Calculated properties

a-HfO₂ with an OH site density of 6.7 sites/nm², reaction O-H* + HfCl4 → O-HfCl3* + HCl at a full inhibitor layer of imidazole (bound by imidazole + OH* → C3H3N2* + H2O; 3.3 per nm²), 1.19 nm² cell / r2SCAN+rVV10 (remark: not checked against measurements; one patch of a glass that a learned potential made) / energy of the adsorbed products relative to the separated reactants: -1.25 eV
clean copper (111) surface, tricarbonyl(trimethylenemethane)ruthenium adsorbed on a full inhibitor layer of 1-hexene (bound by BuCHCH2 → C6H11* + ½ H2; 2.7 per nm²), less one molecule per cell,, 1.48 nm² cell / r2SCAN+rVV10 (remark: not checked against measurements; the inhibitors move aside, over an unknown barrier) / non-dissociative adsorption energy (negative if bound): -1.08 eV
clean tungsten (110) surface, tetrakis(dimethylamido)hafnium adsorbed on a full inhibitor layer of octylphosphonic acid (bound by OctPO3H2 → PC8H18O3* + ½ H2; 5.4 per nm²), 1.48 nm² cell, gas at 10 Pa / transition-state theory on rev-vdW-DF2//r2SCAN+rVV10 (remark: not checked against measurements; with estimated vibrations) / common logarithm of the fraction of sites occupied by the intact molecule at equilibrium at 250 °C, disregarding reactions: -10.9
methylated a-SiO₂ representing SiOCH, with surface densities of 2.8 nm⁻² for Si-CH₃ and 1.4 nm⁻² for OH, reaction O-H* + NiCp2 → O-Ni(C5H5)* + CpH (NiCp2 = bis(cyclopentadienyl)nickel), 1.45 nm² cell / r2SCAN+rVV10 (remark: one patch of a glass that a learned potential made; the slab may have a lower form) / length of the new Ni-O bond in the product: 1.77 Å
clean ruthenium (0001) surface, reaction [C8H18O3P]H* + HfCp(NMe2)3 → [C8H18O3P]Hf(C5H5)(NMe2)2* + HNMe2 (HfCp(NMe2)3 = (cyclopentadienyl)tris(dimethylamido)hafnium) at a full inhibitor layer of octylphosphonic acid (bound by OctPO3H2 → PC8H18O3* + ½ H2; 5.7 per nm²), 1.57 nm² cell, gas at 10 Pa / transition-state theory on rev-vdW-DF2//r2SCAN+rVV10 (remark: not checked against measurements; a lower path may exist; a structure isn't fully relaxed; an inhibitor lifts off the surface, over an unknown barrier; from a constrained structure, not a true saddle; the final products' energy is unknown; with estimated vibrations) / log10 of the site-normalised net rate (s⁻¹) at 150 °C, parallel reactions not considered: -139.5 / log10 of the site-normalised net rate (s⁻¹) at 250 °C, parallel reactions not considered: -114.2 / log10 of the site-normalised net rate (s⁻¹) at 350 °C, parallel reactions not considered: -96.9
wurtzite CoO(0001) with 5.7 bridging OH per nm² (a model of cobalt's native oxide), reaction MoCl5 → MoCl4* + Cl* at a full inhibitor layer of 3-hexyne (bound by hexyne + H* → C6H11*; 2.8 per nm²), less one molecule per cell,, 1.40 nm² cell / r2SCAN+rVV10 (remark: not checked against measurements) / TS energy relative to separated reactants: -2.85 eV / Ea from the adsorbed state: 0.28 eV / TS energy on the inhibited surface relative to that on the uninhibited surface, each at its best site: 1.23 eV
amorphous Si₃N₄, surface groups: 4.3 NH₂/nm² + 4.3 NH/nm², reaction N-[C6H12BO2]* + Hf(NMe2)4 → N-Hf(NMe2)3* + [C6H12BO2]NMe2 (Hf(NMe2)4 = tetrakis(dimethylamido)hafnium) at a full inhibitor layer of pinacolborane (bound by HBpin + H* → BC6H12O2* + H2; 1.7 per nm²), less one molecule per cell,, 1.16 nm² cell, gas at 10 Pa / transition-state theory on optB88-vdW//r2SCAN+rVV10 (remark: not checked against measurements; crowded by its periodic images; its edge-sharing tetrahedra may be unusually reactive; one patch of a glass that a learned potential made; the slab has a lower form; with estimated vibrations) / log10 of the site-normalised net rate (s⁻¹) at 150 °C, parallel reactions not considered: -19.6 / log10 of the site-normalised net rate (s⁻¹) at 250 °C, parallel reactions not considered: -17.4 / log10 of the site-normalised net rate (s⁻¹) at 350 °C, parallel reactions not considered: -15.8
TiN(100) (clean surface), reaction Ru(tmm)(CO)3 → Ru(tmm)(CO)2* + CO* (Ru(tmm)(CO)3 = tricarbonyl(trimethylenemethane)ruthenium) at a full inhibitor layer of isopropanol (bound by iPrOH → C3H7O* + ½ H2; 5.0 per nm²), less one molecule per cell,, 1.78 nm² cell / r2SCAN+rVV10 (remark: not checked against measurements; from a constrained structure, not a true saddle; its electronic state is in doubt; the top may be a constrained point on the way into the layer) / Ea from the adsorbed state: 1.23 eV
a-Al₂O₃ with an OH site density of 7.2 sites/nm², bis(acetylacetonato)dioxomolybdenum adsorbed on a full inhibitor layer of bis(dimethylamino)dimethylsilane (bound by SiMe2(NMe2)2 + H* → SiC4H12N* + C2H7N; 1.8 per nm²), 1.11 nm² cell / r2SCAN+rVV10 (remark: crowded by its periodic images; one patch of a glass that a learned potential made; the slab has a lower form) / d(O_ads–H_surf), shortest: 2.15 Å / elevation of the precursor's Mo above the highest non-hydrogen atom of the undisturbed layer: 1.2 Å / adsorbate net charge from Bader analysis: -0.03 e
amorphous WO3 with 4.1 OH per nm² (a model of tungsten's native oxide), reaction MoCl5 → MoCl4* + Cl* at a full inhibitor layer of acetic acid (bound by AcOH + OH* → C2H3O2* + H2O; 3.4 per nm²), less one molecule per cell,, 1.46 nm² cell / HSE06-D3(BJ)//r2SCAN+rVV10 (remark: not checked against measurements; one patch of a glass that a learned potential made) / energy of the adsorbed products relative to the separated reactants: -1.35 eV